First-principles data

O10SSeSn2 in No. 5; MACE-MPA-0 (machine-learned potential); speed of sound (shear waves, polycrystal): 2.657 km s⁻¹; θD from elastic constants: 360.7 K
Ti2TaSi5Ge in P1; r²SCAN; speed of sound (shear waves, polycrystal): 4.710 km s⁻¹; θD from elastic constants: 634.1 K
Fe5Pt4Pd in P4/mmm; r²SCAN; speed of sound (shear waves, polycrystal): 2.432 km s⁻¹; θD from elastic constants: 337.6 K
VMoSi2Ge2 in Aem2; r²SCAN; speed of sound (shear waves, polycrystal): 4.603 km s⁻¹; θD from elastic constants: 628.2 K
CuAgHPS4 in P1; PET-OMat-S (machine-learned potential); speed of sound (shear waves, polycrystal): 2.253 km s⁻¹; θD from elastic constants: 279.6 K
Pd10ZnAg in C2/m; r²SCAN; speed of sound (shear waves, polycrystal): 1.973 km s⁻¹; θD from elastic constants: 269.1 K
CoFe6Mn3Ni5 in No. 8; MEAM (force field); speed of sound (shear waves, polycrystal): 2.644 km s⁻¹; θD from elastic constants: 390.8 K
AsGa2InN2 in No. 44; GGA-PBEsol; speed of sound (shear waves, polycrystal): 2.530 km s⁻¹; θD from elastic constants: 336.6 K
Co4Sc5Sn in No. 123; r²SCAN (remark: doubtful: it relaxed to a cell whose proportions differ from the given one's by over 8%); speed of sound (shear waves, polycrystal): 3.169 km s⁻¹; θD from elastic constants: 407.0 K
Sn3Si3N8 in Imm2; SevenNet-l3i5+D3(BJ) (machine-learned potential); speed of sound (shear waves, polycrystal): 4.073 km s⁻¹; θD from elastic constants: 612.4 K
Cd2GePSb3Sn in No. 1; GGA-PBEsol; speed of sound (shear waves, polycrystal): 1.958 km s⁻¹; θD from elastic constants: 209.5 K
MgSSe3Ta2 in No. 31; r²SCAN; speed of sound (shear waves, polycrystal): 2.614 km s⁻¹; θD from elastic constants: 318.4 K